First-principles data

BaLaO2 (C2/m) by DFT (r2SCAN) -> calculated density 5.85 g/cm3, formation energy ΔEcp relative to the most competing phases 102 meV/atom, energy of cohesion 5.81 eV/atom, electronic density of states at the Fermi level N(EF) 0.18 per eV per atom
ZnSbP (Pna21), no spin by r²SCAN+rVV10 -> calculated density 4.84 g/cm3, energy of cohesion 2.81 eV/atom
BaNb2Co2As4 (Pmna) by DFT (r2SCAN) (remark: the magnetic order is undecided) -> net spin moment 0.0 Bohr magnetons per atom
Cu2HfRu5 (Pma2) by DFT (r2SCAN) -> formation energy per atom -0.1 eV/atom